Simulation summary

| formula | symmetry | system | functional | result | measured |
|---|---|---|---|---|---|
| PbCsF₃ | Amm2 | (001) facet | r2SCAN+rVV10 | γ_surf 0.23 J m⁻² | - |
| NiCs₂O₃ | Cmcm | - | r2SCAN+U | E_f -1.10 eV/atom | - |
| Cs2HgGeTe4 | C2/c | - | r2SCAN+rVV10 | volume per atom 41.0 Å^3/atom | - |
| Sn₂HgGe₄SiAs₂ | I4̄m2 | - | DFT-r2SCAN | bulk elastic modulus 61 GPa | - |
| V₄BeSe₇S | R3m | - | DFT-r2SCAN | highest magnetic moment on any atom 1.48 μB; spontaneous magnetization 0.28 T; min(E_non-FM) − EFM 11 meV per magnetic atom | - |
| cubic perovskite MgCsF₃ | - | - | DFT-HSE06 | E_f -3.28 eV/atom | - |
| 2H-BaCoO3 | P63/mmc | - | DFT-r2SCAN | shear modulus 34 GPa; Young's modulus 93 GPa | - |
| TiFe₂O₅ | P1̄ | - | HSE06, on the structure from r2SCAN+U, of the electrons alone, at long wavelengths | n 2.420; n_max − n_min 0.109 | TiFe2O5 (pseudobrookite, Cmcm): refractive index = 2.39 (at 589 nm) |